Simulation summary

C₂₀H₁₂F₂N₄O₄ in C2/c, monoclinic by RS-DDH -> calculated E_gap 3.67 eV
Al₂NbVO₈ in Pmma, orthorhombic, (001) in-plane biaxial strain of +2.4% by DFT (r2SCAN) -> hole eff. mass (directional harmonic avg.) 1.518 mₑ
Ge₄RuP₄ in P1, triclinic, ε_[100] = -2.25%, uniaxial by DFT (r2SCAN) -> hole eff. mass (directional harmonic avg.) 1.083 mₑ, strain-induced change in total energy 4.615 meV atom⁻¹, σ_uniaxial (tensile > 0) -3.475 GPa
MgCuSTe in P4/mmm, tetragonal by hybrid DFT (HSE06) -> calculated E_gap 0.00 eV
triniobium aluminide (Nb₃Al) in P4/mmm, tetragonal, +3% shear deformation between [110] and [001] by DFT (r2SCAN) (remark: doubtful) -> ⟨vF⟩ 3.495 10⁵ m/s
CuAgB2Se4 in I-4, +0.5% biaxial strain in the (001) plane by DFT-PBEsol -> strain-induced change in total energy 0.246 meV atom⁻¹, ⟨σ∥⟩ (tension positive) 0.542 GPa
Li₂PtAl in F4̄3m, cubic by AM05 -> density of states within about 0.2 eV of the Fermi energy 0.338 states/eV per atom, ⟨vF⟩ 8.695 10⁵ m/s, Voigt–Reuss–Hill shear modulus 40.85 GPa, Young's modulus E in the Hill approximation 106.5 GPa, C11 117.0 GPa, C12 77.45 GPa
C10H10AuN2Se8 in P-1 by GW (G₀W₀@r2SCAN) -> calculated direct band gap 0.638 eV